First-principles data

RbAuF₆ (space group R3̄, rhombohedral), neutral fluorine vacancy (VF), 24-site supercell, all Δμ = 0 relative to the elemental phases by SevenNet-0 (machine-learned potential) => formation energy 1.04 eV
TaNb₄Se₂S₂ (space group C2/m, monoclinic), neutral antisite tantalum on the selenium sublattice (TaSe), 27-site supercell, all Δμ = 0 relative to the elemental phases by DFT-HSE06 (remark: doubtful: it includes the strain energy of another functional's geometry) => formation energy 4.08 eV
IrPdCuGa (space group F4̄3m, cubic), neutral palladium vacancy (VPd), 32-site supercell, all Δμ = 0 relative to the elemental phases by AM05 (remark: doubtful: it includes the strain energy of another functional's geometry) => formation energy 1.57 eV
YCu₃Al₂ (space group P6/mmm, hexagonal), neutral antisite yttrium on the aluminum sublattice (YAl), 54-site supercell, all Δμ = 0 relative to the elemental phases by PET-OMat-S (machine-learned potential) => formation energy 1.77 eV
Mg₃Pb₅S₈ (space group Amm2, orthorhombic), neutral sulfur vacancy (VS) (site 2 of 6), 32-site supercell, all Δμ = 0 relative to the elemental phases by DFT-r2SCAN => formation energy 2.86 eV
YCu₁₁Zn (space group P1̄, triclinic), neutral copper vacancy (VCu) (next to 8 Cu and 2 Zn), 26-site supercell, all Δμ = 0 relative to the elemental phases by DFT (LDA) (remark: doubtful: it includes the strain energy of another functional's geometry) => formation energy 1.25 eV
TiMoB₄ (space group P6/mmm, hexagonal), neutral molybdenum vacancy (VMo), 24-site supercell, all Δμ = 0 relative to the elemental phases by DFT-HSE06 (remark: doubtful: it includes the strain energy of another functional's geometry) => formation energy 0.85 eV
Bi₂Sb₄Se₄Te₅ (space group P1, triclinic), neutral antimony vacancy (VSb) (site 2 of 4), 30-site supercell, all Δμ = 0 relative to the elemental phases by DFT (LDA) (remark: doubtful: it includes the strain energy of another functional's geometry) => formation energy 1.99 eV
Cs3MnI5 (space group I4/mcm), neutral Cs vacancy (11-fold site), 36-atom cell, from the pure elements by MACE-MPA-0 (machine-learned potential) => formation energy 2.81 eV
Cd₆SSe₂Te₃ (space group P4̄m2, tetragonal), neutral selenium vacancy (VSe), 24-site supercell, all Δμ = 0 relative to the elemental phases by DFT-r2SCAN => formation energy 2.72 eV
CsICl₆ (space group R3̄m, rhombohedral), neutral cesium vacancy (VCs), 32-site supercell, all Δμ = 0 relative to the elemental phases by DFT-HSE06 (remark: doubtful: it includes the strain energy of another functional's geometry) => formation energy 5.70 eV
Li₂MgGeS₄ (space group I4̄, tetragonal), neutral sulfur vacancy (VS), 32-site supercell, all Δμ = 0 relative to the elemental phases by DFT-PBEsol => formation energy 2.29 eV